Computed values

According to LAK, interstitial H in a stack of amorphous HfO2 between TiN(001) electrodes with 5.2 more O per nm² (2.4 Å from the electrode's outer plane at interface 1, 8.6×10¹³ per cm²) (remark: one site in one model; only its sign was checked against measurements) has a shift of the electron barrier (positive if the effective work function rises) of -0.08 eV.